{"formula": "rhombohedral CeRb2CsCl6", "sg": "No. 146", "xc": "DFT (PBEsol)", "atomic volume [A^3/atom]": 38.4}
{"formula": "rhombohedral PtCuF6", "sg": "No. 148", "case": "uniaxially strained by -2% along [0001]", "xc": "MS1", "DOS near E_F (about ±0.2 eV) [states/eV per atom]": 0.617, "degree of spin polarisation around E_F [%]": -100, "maximum local spin moment [Bohr magnetons]": 0.811}